DFT results

| Compound | System | Theory | Remark | Partial charge of the reacting O atom at the transition state from Bader analysis [e] | Partial charge of the reacting H atom at the transition state from Bader analysis [e] | Partial charge of the reacting Ru atom at the transition state from Bader analysis [e] | Partial charge of the reacting C atom at the transition state from Bader analysis [e] |
|---|---|---|---|---|---|---|---|
| SiOCH, modeled as methylated amorphous SiO2 with 2.8 Si-CH3 and 1.4 OH per nm² | reaction O-H* + RuCpEt(CO)2 → O-Ru(C5H5)(CO)2* + C2H6 (RuCpEt(CO)2 = dicarbonyl(cyclopentadienyl)(ethyl)ruthenium), simulation cell cross-section 1.45 nm² | r²SCAN+rVV10 | one patch of a glass that a learned potential made; the slab may have a lower form | -1.57 | 0.22 | 0.94 | -0.20 |